First-principles data

compound  space group  case  theory  remark  result  experiment
Sr₂Mg₄SnGe₃  P4̄m2  -  r2SCAN  -  lattice constant a 4.606 Å; lattice constant c 11.50 Å  -
Sc₂AgGa  P4/mmm  -  r2SCAN  -  lattice constant a 3.340 Å; lattice constant c 6.932 Å; density 5.746 g/cm³; mean distance to the nearest neighbour 2.920 Å; shortest distance between two atoms 2.910 Å  -
TaWMoSi6  I4mm  -  r2SCAN  -  lattice constant a 3.224 Å; lattice constant c 23.80 Å; density 8.449 g/cm³; mean distance to the nearest neighbour 2.612 Å; shortest distance between two atoms 2.579 Å  -
CaScAuSe₃  P2₁/m  substitutional potassium on the calcium site, 1/4 substitution  r2SCAN  -  lattice constant a 8.119 Å; lattice constant b 3.969 Å; lattice constant c 9.244 Å; mean distance from the doped site to its 7 nearest neighbours 3.212 Å; change in volume per atom 5.721 %  -
LaPt₂Ga  Pnma  -  r2SCAN  -  lattice constant a 7.304 Å; lattice constant b 4.259 Å; lattice constant c 10.70 Å  -
Sb₂S₂Se  C2/m  substitutional phosphorus on the sulfur site (3-fold site), 1/12 substitution  r²SCAN+D3(BJ)  -  lattice constant a 14.57 Å; lattice constant b 3.816 Å; lattice constant c 9.368 Å; mean distance from the doped site to its 3 nearest neighbours 2.579 Å; change in volume per atom -2.375 %  -
Hf₂Pt₂S₃Se₅  Cm  -  HSE06+D3  -  lattice constant a 12.09 Å; lattice constant b 7.317 Å; lattice constant c 6.044 Å; density 7.691 g/cm³; mean distance to the nearest neighbour 2.457 Å; β of the conventional cell 90.32 °  -
C15 TiCo₂  Fd3̄m  -  r2SCAN  doubtful  lattice constant a 6.684 Å; density 7.372 g/cm³; mean distance to the nearest neighbour 2.499 Å; mean distance from Co to its 6 nearest neighbours 2.363 Å  a = 6.706 Å (TiCo2(c), cubic)